| compound | symmetry | system | theory | remark | result |
|---|---|---|---|---|---|
| Zn₅Ag intermetallic | No. 123 | in the Au₅Ag lattice | DFT-PBEsol | - | density of states N(E) averaged over approximately E_F ± 0.2 eV 0.349 states/eV per atom; direction-averaged ω_p 9.771 eV; in-plane Drude plasma frequency 10.02 eV; c-axis Drude plasma frequency 9.247 eV; ρ × λ (directional average) 7.202 10⁻¹⁶ Ω m²; ρλ figure of merit for basal-plane transport 6.832 10⁻¹⁶ Ω m² |
| CuNi₂Co₃ intermetallic | No. 123 | in the PtNi₂Co₃ lattice | r²SCAN+rVV10 | - | density of states N(E) averaged over approximately E_F ± 0.2 eV 0.674 states/eV per atom; electron spin polarization in an energy window around E_F -59.77 %; largest on-site spin moment 2.026 Bohr magnetons |
| AuPd₂Al₄ intermetallic | No. 65 | - | r²SCAN+SOC | - | density of states N(E) averaged over approximately E_F ± 0.2 eV 0.264 states/eV per atom |
| SrCaPt₃Zn intermetallic | No. 160 | uniaxially strained by +1.5% along [11̄00] | BEEF-vdW | - | density of states N(E) averaged over approximately E_F ± 0.2 eV 0.321 states/eV per atom; strain energy 1.742 meV/atom; stress along the uniaxial loading direction (positive for tension) 1.846 GPa |
| IrAl₇ intermetallic | No. 65 | - | vdW-DF | - | density of states N(E) averaged over approximately E_F ± 0.2 eV 0.319 states/eV per atom |
| NbRhIr₂ intermetallic | No. 123 | - | DFT-r2SCAN | - | density of states N(E) averaged over approximately E_F ± 0.2 eV 0.383 states/eV per atom; ⟨v_F⟩ 6.413 10⁵ m/s; direction-averaged ω_p 5.644 eV; in-plane Drude plasma frequency 5.739 eV; c-axis Drude plasma frequency 5.449 eV; ρ × λ (directional average) 11.47 10⁻¹⁶ Ω m² |
| Mn₂FePd intermetallic | No. 25 | pressure: 4 GPa | WC | doubtful: the cells may be in different spin or electronic states, so their differences needn't come from the stated change | density of states N(E) averaged over approximately E_F ± 0.2 eV 1.202 states/eV per atom; ⟨v_F⟩ 2.010 10⁵ m/s |
| Mg₂Co₃Ga intermetallic | No. 166 | -1% biaxial strain parallel to (0001) | AM05 | - | density of states N(E) averaged over approximately E_F ± 0.2 eV 0.910 states/eV per atom; electron spin polarization in an energy window around E_F -52.61 %; largest on-site spin moment 1.313 Bohr magnetons |
| Y2Rh2Sb | Immm | - | r²SCAN+SOC | - | density of states N(E) averaged over approximately E_F ± 0.2 eV 0.402 states/eV per atom |
| HgGaS2 | I4/mcm | on the lattice of InGaS2 | sX-LDA | - | density of states N(E) averaged over approximately E_F ± 0.2 eV 0.258 states/eV per atom |
| Ta₂In intermetallic | No. 139 | in the V₂In lattice | DFT-PBEsol | - | density of states N(E) averaged over approximately E_F ± 0.2 eV 0.629 states/eV per atom; ⟨v_F⟩ 4.184 10⁵ m/s |
| ScNiGa intermetallic | No. 194 | - | DFT-r2SCAN | - | density of states N(E) averaged over approximately E_F ± 0.2 eV 0.466 states/eV per atom; direction-averaged ω_p 4.974 eV; in-plane Drude plasma frequency 4.463 eV; c-axis Drude plasma frequency 5.865 eV; ρ × λ (directional average) 11.30 10⁻¹⁶ Ω m²; ρλ figure of merit for basal-plane transport 14.24 10⁻¹⁶ Ω m² |
| Zr₃VC₂N₂ | No. 187 | - | r²SCAN-L | - | density of states N(E) averaged over approximately E_F ± 0.2 eV 0.394 states/eV per atom |
| Ba₂AgAu₄As₃ (barium silver gold arsenide) | No. 115 | in the Ba₂AgAu₄Sb₃ lattice | DFT-HSE06 | - | density of states N(E) averaged over approximately E_F ± 0.2 eV 0.262 states/eV per atom |
| MgRh2CuB | P4/mmm | on the lattice of MgRh2PtB | DFT-HSE06 | - | density of states N(E) averaged over approximately E_F ± 0.2 eV 0.091 states/eV per atom |
| TiNi₂ intermetallic | No. 227 | - | r²SCAN+rVV10 | - | density of states N(E) averaged over approximately E_F ± 0.2 eV 1.151 states/eV per atom |
| CsCl-type PdIn | - | uniaxially strained by +0.75% along [111] | DFT-PBEsol | - | density of states N(E) averaged over approximately E_F ± 0.2 eV 0.349 states/eV per atom; ⟨v_F⟩ 9.965 10⁵ m/s; strain energy 0.340 meV/atom; stress along the uniaxial loading direction (positive for tension) 1.010 GPa |
| NbPdSi (niobium palladium silicide) | No. 189 | - | r²SCAN+rVV10 | - | density of states N(E) averaged over approximately E_F ± 0.2 eV 0.808 states/eV per atom |
| WC-type MoN | No. 187 | [112̄0]–[0001] shear strain: +1.2% | LDA+SOC | - | density of states N(E) averaged over approximately E_F ± 0.2 eV 0.551 states/eV per atom; ⟨v_F⟩ 6.158 10⁵ m/s |
| ScTaP₂ (scandium tantalum phosphide) | No. 166 | in the ScZrP₂ lattice | HSEsol+SOC | - | density of states N(E) averaged over approximately E_F ± 0.2 eV 0.332 states/eV per atom; ⟨v_F⟩ 5.647 10⁵ m/s |
| LuAl₂Si₂ (lutetium aluminum silicide) | No. 164 | (0001) in-plane biaxial strain of +1.6%, no out-of-plane cell relaxation | r²SCAN+SOC | - | density of states N(E) averaged over approximately E_F ± 0.2 eV 0.276 states/eV per atom; strain energy 6.127 meV/atom; average in-plane normal stress (+ tensile, − compressive) 3.065 GPa |
| Sc2TiGa | P4/mmm | - | HSEsol | - | density of states N(E) averaged over approximately E_F ± 0.2 eV 0.679 states/eV per atom; ⟨v_F⟩ 4.252 10⁵ m/s; isotropic shear modulus μ (Hill approximation) 53.92 GPa; VRH-averaged elastic modulus E 134.5 GPa; elastic stiffness coefficient c11 155.9 GPa; elastic stiffness coefficient c12 30.04 GPa |
| Nb₂VMo intermetallic | No. 225 | - | DFT (LDA) | - | density of states N(E) averaged over approximately E_F ± 0.2 eV 1.270 states/eV per atom; ⟨v_F⟩ 4.859 10⁵ m/s |
| NiSe₂ (nickel selenide) | No. 164 | - | r²SCAN+D3(BJ) | - | density of states N(E) averaged over approximately E_F ± 0.2 eV 0.436 states/eV per atom; ⟨v_F⟩ 4.900 10⁵ m/s |
| Mg₂Sc₂Cu intermetallic | No. 139 | - | r²SCAN+rVV10 | - | density of states N(E) averaged over approximately E_F ± 0.2 eV 0.636 states/eV per atom |
| LaV₂Si₂C | No. 123 | in the LaMo₂Si₂C lattice | DFT-r2SCAN | - | density of states N(E) averaged over approximately E_F ± 0.2 eV 0.659 states/eV per atom; direction-averaged ω_p 2.465 eV; in-plane Drude plasma frequency 2.508 eV; c-axis Drude plasma frequency 2.377 eV; ρ × λ (directional average) 24.48 10⁻¹⁶ Ω m²; ρλ figure of merit for basal-plane transport 21.98 10⁻¹⁶ Ω m² |
| Hf3S2Se3Te | P3m1 | -0.8% biaxial strain in the (0001) plane | r²SCAN+D3(BJ) | - | density of states N(E) averaged over approximately E_F ± 0.2 eV 0.171 states/eV per atom; strain energy 1.531 meV/atom; average in-plane normal stress (+ tensile, − compressive) -1.145 GPa |
| HfRhPtPd intermetallic | No. 47 | - | DFT-r2SCAN | - | density of states N(E) averaged over approximately E_F ± 0.2 eV 0.729 states/eV per atom; ⟨v_F⟩ 3.439 10⁵ m/s; direction-averaged ω_p 4.367 eV; ρ × λ (directional average) 10.78 10⁻¹⁶ Ω m² |
| Ag₆InSn intermetallic | No. 225 | - | DFT-r2SCAN | - | density of states N(E) averaged over approximately E_F ± 0.2 eV 0.285 states/eV per atom |
| SrTiPt intermetallic | No. 129 | in the SrHfPt lattice | LAK | - | density of states N(E) averaged over approximately E_F ± 0.2 eV 1.052 states/eV per atom |
| Mg₂Sc₆C (magnesium scandium carbide) | No. 225 | in the Mg₂Sc₆O lattice | DFT-HSE06 | - | density of states N(E) averaged over approximately E_F ± 0.2 eV 0.553 states/eV per atom |
| TiTaCu intermetallic | No. 129 | in the TiWCu lattice | DFT-r2SCAN | - | density of states N(E) averaged over approximately E_F ± 0.2 eV 0.856 states/eV per atom; direction-averaged ω_p 5.518 eV; in-plane Drude plasma frequency 6.277 eV; c-axis Drude plasma frequency 3.543 eV; ρ × λ (directional average) 7.483 10⁻¹⁶ Ω m²; ρλ figure of merit for basal-plane transport 5.767 10⁻¹⁶ Ω m² |